PBEsol run on BaSrTi2O6 (Fm-3m), -1% biaxial strain in the (111) plane finished: energy relative to the unstrained cell = 3.221 meV/atom, mean in-plane stress, positive in tension = -3.988 GPa
PBEsol run on Ga1 In3 Se4 (I-42m), uniaxial strain ε = -1.5% along [001] finished: energy relative to the unstrained cell = 1.309 meV/atom, uniaxial stress, positive in tension = -1.069 GPa